Simulation summary

LDA run on polar orthorhombic (Pca21) Hf0.5Zr0.5O2 with Pr on 6.25% of the cation sites and compensating vacancies on 1.56% of the O sites, stress-free, one quasi-random Hf15Zr15Pr2O63 cell (remark: not checked against measurements) finished: a = 5.222 Å, cell length b = 5.020 Å, lattice constant c = 5.053 Å